Computed values

clean nickel (111) surface, ordered monolayer of the carboxylic acid C11H5F17O2 (R-COOH → RCOO* + ½ H2, R = 1H,1H,2H,2H-perfluorodecyl), molecules packed at 2.75 per nm², 1 to a cell
functional: rev-vdW-DF2
number of gauche bonds in the tails: 0 per cell
mean number of bonds to the surface: 2 per molecule
mean bond length from the molecule's O to the surface's Ni: 1.94 Å

SiGe (F-43m) with S on 6.25% of the Si sites (1.5×10²¹ cm⁻³), ordered alloy, periodic array of neutral dopants, at the undoped r2SCAN lattice, site symmetry -43m, no spin-orbit coupling
functional: TASK on r²SCAN geometries
remark: not checked against measurements; another form is close in energy, and other methods may prefer it; its carriers are neither clearly free nor bound
theoretical mean energy of the impurity band in the gap (above the valence band edge): 1.04 eV
theoretical bottom of the impurity band in the gap (above the valence band edge): 0.51 eV
theoretical top of the impurity band in the gap (above the valence band edge): 1.24 eV
filling of the impurity band in the gap: 98 %
share on S of the impurity band in the gap: 14 %
share on S's neighbors of the impurity band in the gap: 44 %

GeH4 adsorbed on bare Cu(100), coverage 0.99 per nm², reacted: split into GeH3 (on Cu) and H (on Cu), 1 Ge-H bond opened
functional: RPBE
shortest bond from adsorbate Ge to surface Cu: 2.55 Å

monoclinic HfO2 (P21/c), N on O's site next to N on O's site, on the O site with 4 Hf neighbours at a mean 2.20 Å and the O site with 4 Hf neighbours at a mean 2.20 Å, net spin 0 μB at charge 0 and 1 μB at charge -1, in a metastable form at charge 0
functional: r²SCAN
remark: one charge is never the lowest (negative U)
mass-weighted displacement ΔQ between the charge states (0/-1): 4.94 amu^½ Å
largest displacement of an atom between the charge states (0/-1): 0.43 Å

zero-bias junction of FE Hf0.5Zr0.5O2(001) (Pca2_1) with Ta-terminated TaN(111) on both sides, 8 cation planes thick, ordered alloy, rock-salt TaN strained to fit the film, abrupt single-domain model, polarization counted from cubic fluorite, with 1/2 F added for each outermost cation at its top interface, polarized away from the top interface, planes counted from the interface that the polarization points away from
functional: r²SCAN+rVV10
remark: not checked against measurements; an electrode reconstructed
density of states at the Fermi level in cation plane 7: 0.0075 per eV per cation
density of states at the Fermi level in cation plane 8: 0.17 per eV per cation

P21/c-phase Hf0.5Zr0.5O2 with 6.25% of cation sites Al, 3.12% of cation sites Ti and 1.56% of O sites vacant to compensate charge, cell and ions relaxed to zero stress, single Zr15Hf14Al2TiO63 SQS cell
functional: r²SCAN+rVV10
effective coordination number of Al: 5.3
mean bond length of Al: 1.923 Å
effective coordination number of Hf: 6.6
mean bond length of Hf: 2.118 Å
effective coordination number of Zr: 6.5
mean bond length of Zr: 2.127 Å

GaN(0001) with F at three quarters of a monolayer relative to the top Ga layer, reaction Ga* + F* + SiBr4(g) → GaBr* + SiFBr3(g) at a top Ga atom (originally bonded to 3 N and 3 F), cell area 1.40 nm²
functional: HSE06-D3(BJ)//r²SCAN+rVV10
remark: not checked against measurements; the polar slab has an unscreened field
reaction energy of the ligand's uptake: -1.35 eV

α-cristobalite SiO2(101) with a single-silanol density of 4.9 nm⁻², gain peak (mostly the bend of OH bonded to Si) in the infrared difference spectrum (after less before, reacting groups only, field normal to the surface, 20 cm-1 line width) of the step Ge-O-H* + Hf(NMe2)4 → Ge-O-Hf(NMe2)3* + HNMe2 (earlier: GeCl4 binds at O-H and loses Cl as HCl, then H2O replaces the grafted group's Cl with OH, releasing HCl (three times)), simulation cell of 1.6 nm²
functional: r²SCAN+rVV10
remark: not checked against measurements; the product may have lower forms
infrared intensity gained (per cell, as that of one line of the same height): 90 km/mol

cyclo[CCH2CHCHCCH2CHCH]* → cyclo[CCH2CHCHCCHCHCH]* + H* on Rh(100)
functional: harmonic transition-state theory on RPBE//rev-vdW-DF2
log10 of the forward rate constant in s⁻¹ (200 °C): 7.8
log10 of the forward rate constant in s⁻¹ (300 °C): 8.7
log10 of the forward rate constant in s⁻¹ (400 °C): 9.4
log10 of the backward rate constant in s⁻¹ (300 °C, per site at unit coverages): 7.0

bare Mo(110), one impact of a neutral 5 eV Cl atom, incident along the normal, on a line that passes 0.87 Å from Mo at the top and 0.84 Å from Mo 2.1 Å below the top, slab at 0 K, depths below the host's highest atom, negative above it
functional: r²SCAN molecular dynamics
remark: one trajectory, not a mean
gain in potential energy (at 72.8 fs): -1.27 eV
gain in potential energy (at 177 fs): -1.97 eV
gain in potential energy (at 299.5 fs): -0.85 eV
gain in potential energy (at 415.9 fs): -1.22 eV
gain in potential energy (at 612.8 fs): -1.99 eV

InMe3 adsorbed on Ge(100)-(2×1), with one SH and one H on each dimer, and every SH on the same side of the row, not dissociated, surface concentration 0.78E14 cm-2
functional: rev-vdW-DF2//r²SCAN+rVV10
remark: not checked against measurements; at best metastable, as a reacted form is lower in r2SCAN+rVV10
adsorption energy (negative if bound): -0.62 eV

Al(MeC(NMe)2)(C2H5)2 adsorbed on Al-terminated NiAl(100), Me-amd: N,N'-dimethylacetamidinate
functional: rev-vdW-DF2
remark: this method missed its lab check on binding energies; a bond is so stretched that an adsorbate may be little more than its pieces
harmonic free energy of adsorption at 10 Pa (200 °C): -1.43 eV
harmonic free energy of adsorption at 10 Pa (300 °C): -1.05 eV
harmonic free energy of adsorption at 10 Pa (400 °C): -0.67 eV

unsupported 8-cation-layer (011) slab cleaved from ferroelectric o-ZrO2 (Pca21), polar axis: c, cell area: 38 Å², adsorbed H2O: 3 per face, H⁺ moved from positive to negative face: 1
functional: one-shot HSE06 on r²SCAN+rVV10 orbitals and geometries
remark: not checked against measurements; the bare film is only metastable
energy change from the bare film (per cell, taking up H2O, negative if favorable): -7.740 eV

interstitial H near the SiO2/Si(001) interface under 1.5% biaxial compressive strain, host a-SiO2, depth from interface 1: 5.7 Å, bonded neighbors: 1 O at q = +1, 1 Si at q = -1
functional: r²SCAN
remark: one site in one model; one charge is only metastable; its depth differs with its charge; the same calculation in HSE06 missed its lab check
transition level above valence band of Si (0/-1): -0.02 eV

α-aluminum oxide (R-3c, #167), pair made of C replacing O and C replacing O, charge 0, spin 1, about C1 symmetry, nucleus: Al with 5 O at 1.87 to 2.02 Å and 1 C at 1.97 Å, 2.78 Å from the atom with the most spin
functional: HSE06
remark: the isotropic part lacks core polarization
isotropic ²⁷Al hyperfine coupling a: 91.3 MHz
axial ²⁷Al hyperfine coupling b (A∥ = a + 2b): 5.74 MHz

uncovered InP(110) substrate, recoil ejection of P from the surface, P bound to the surface by 3 P-In bonds and 0.01 Å lower than the top atom of the slab, kicked 50° off the outward normal along a random unobstructed azimuth, 1.47 nm² lateral cell, 0 K
functional: r²SCAN
mean length of its P-In bonds to the surface (before the kick): 2.53 Å
Bader charge of the kicked P (before the kick): -0.80 e
mean Bader charge of the In bonded to it (before the kick): 0.86 e

amorphous InGaZnO_x (In/Ga/Zn molar ratio 10/1/1), O atom (bonded to 4 In; 2.69 Å from the defect) at an O vacancy holding one H (charge -1; as H on metal; the missing O was bonded to 3 In and 1 Ga; nearest metals In at 1.8 Å, Ga at 1.9 Å, In at 2.4 Å, In at 2.8 Å and In at 3.4 Å)
functional: r²SCAN
remark: such values missed their lab check; a learned potential made the glass; it may ionize in a larger cell; metals trap two of the electrons, and in HSE06 such forms are almost never as stable as charge +1; the sign means little, as η is near 1
quadrupole coupling C_Q of ¹⁷O: -2.27 MHz
field-gradient asymmetry η: 0.95

F-43m GaSb containing 5.5×10²⁰ cm⁻³ of Se_Sb defects (3.12% of Sb sites), periodically arranged neutral impurities, cell dimensions from r2SCAN+rVV10 for the undoped crystal, no spin-orbit interaction
functional: TASK on r²SCAN geometries
remark: not checked against measurements
dopant scattering potential for electrons (rms matrix element times cell volume, between states 0.89 Å⁻¹ apart and 0.14 eV from the band edge): 180 eV Å³

Al(iPr-amd)(C2H5)* → Al(C2H5)* + iPr-amd* over Al-terminated Ni2Al3(10-11), iPr-amd: N,N'-diisopropylacetamidinate
functional: harmonic transition-state theory on r²SCAN+rVV10//rev-vdW-DF2
remark: the same calculation in rev-vdW-DF2 missed its lab check on barriers
log10 of the forward rate constant in s⁻¹ (200 °C): 0.7
log10 of the forward rate constant in s⁻¹ (300 °C): 3.2
log10 of the forward rate constant in s⁻¹ (400 °C): 4.9
log10 of the backward rate constant in s⁻¹ (300 °C, per site at unit coverages): 0.3

non-crystalline Ga-Zn oxide of metal composition Ga:Zn = 1:5, O atom (bonded to 1 Ga and 3 Zn at 1.90 to 2.13 Å), melt-quench model no. 7, without defects
functional: LAK on r²SCAN geometries
remark: such values missed their lab check; a learned potential made the glass
quadrupole coupling C_Q of ¹⁷O: -3.69 MHz

bare monoclinic WO3(001), ordered monolayer of the phosphonic acid C6H6F9O3P (R-PO(OH)2 → RPO3H* + H*, R = 1H,1H,2H,2H-perfluorohexyl, H* on a surface anion), 1.84 molecules per nm², 1 per cell
functional: rev-vdW-DF2
remark: this kind of calculation missed its lab check; such tilts were far too large; protons moved, so the layer isn't quite the equation's product
tilt of the tails from the surface normal: 74 degrees

TiSi2 (Fddd), Rh migration by the vacancy mechanism, starting from Rh on Si's site and a vacancy of Si, whose lowest pair has Rh moved to Ti's site, axes a < b < c
functional: PBEsol on r²SCAN geometries
remark: the same calculation in r2SCAN missed its lab check
activation energy of diffusion at a fixed vacancy concentration: 0.23 eV

molybdenum mononitride (Pnma, #62), vacancy-mediated K diffusion, on the Mo site, paired with a V_Mo, axes b < c < a
functional: optB86b-vdW on r²SCAN geometries
remark: not checked against measurements; the perfect host can distort, which makes this less sure; a structure wasn't relaxed in its final electronic state; activation energies built on it missed their lab check
migration barrier (along [010]): 3.03 eV
upper bound on the migration barrier (within the (100) plane): 3.28 eV
upper bound on the migration barrier (in all three dimensions): 3.71 eV
top of the highest hop in which the guest moves (above the lowest guest-vacancy pair): 0.12 eV

an O vacancy with added H and OH near the interface of GeO2 on Ge(001), 0.4 Å into the amorphous GeO2 from interface 1
functional: r²SCAN
remark: one site in one model; this method missed its lab check
Ge-H bond length (charge state 0): 1.523 Å
harmonic Ge-H stretch wavenumber (charge state 0): 2143 cm-1
anharmonic Ge-H stretch wavenumber (charge state 0): 2075 cm-1
harmonic Ge-D stretch wavenumber (charge state 0): 1526 cm-1
anharmonic Ge-D stretch wavenumber (charge state 0): 1491 cm-1